r²SCAN predicts that tetragonal ScZr2In intermetallic (space group P4/mmm, No. 123) has a formation energy of -0.29 eV per atom.
r2SCAN+rVV10 predicts that Ti6O(0001) on top of SrAg5(0001) has an interface separation energy of 2.94 J/m2, a smallest cross-interface atomic separation of 2.82 angstrom and a work function of Ti6O minus that of SrAg5 of 0.703 eV.
r2SCAN+rVV10 gives R3m ZrCl2(0001) on Fm-3m BaS(100) an interface separation energy of 0.262 J/m2, a smallest cross-interface atomic separation of 3.48 angstrom and an interface dipole (ID) of -0.0262 eV.
r2SCAN+rVV10 with HSE06 band edges predicts that Fm-3m SrF2(110) on P42/mnm SnO2(100) has a valence band lineup (SrF2 measured from SnO2) of -1.77 eV and a conduction band lineup (SrF2 measured from SnO2) of 4.45 eV.